First-principles data

Calculations on LaLuCu2O4 (P-3m1) with PBEsol yield an incompressibility of 119 GPa. Calculations on ordered In<sub>0.5</sub>Ga<sub>0.5</sub>As<sub>0.25</sub>Sb<sub>0.5</sub>P<sub>0.25</sub> (Pm, No. 6) with PET-OMat-S (machine-learned potential) yield an incompressibility of 48 GPa. Calculations on VW3 (P4/mmm) with HSE12 yield an incompressibility of 309 GPa. With PBEsol, we obtain for Li<sub>3</sub>PTeSe<sub>3</sub> (Cm, No. 8) an incompressibility of 27 GPa. Calculations on CGe<sub>3</sub> (P-4m2, No. 115) with PET-OMat-S (machine-learned potential) yield an incompressibility of 92 GPa. Calculations on SrBaBr2 (R-3m) with HSE06 yield an incompressibility of 16 GPa. Calculations on ordered Mg<sub>0.125</sub>Cd<sub>0.875</sub>S<sub>0.125</sub>Se<sub>0.875</sub> (P3m1, No. 156) with PET-OMAD-S+D3(BJ) (machine-learned potential) yield an incompressibility of 56 GPa. With PBEsol, we obtain for RbCs2As (Fm-3m) an incompressibility of 13 GPa. With PBEsol, we obtain for Sc<sub>6</sub>Ru<sub>2</sub>LiAg<sub>3</sub> (I4mm, No. 107) an incompressibility of 91 GPa. With PBEsol, we obtain for Rb<sub>2</sub>Li<sub>2</sub>SrP<sub>2</sub> (R-3m, No. 166) an incompressibility of 7 GPa. With PET-OMAD-S (machine-learned potential), we obtain for ordered Ge<sub>0.75</sub>Si<sub>0.25</sub>O<sub>2</sub> (P2/m, No. 10) an incompressibility of 237 GPa. Calculations on HfWN<sub>2</sub> (P-6m2, No. 187) with PBEsol yield an incompressibility of 272 GPa.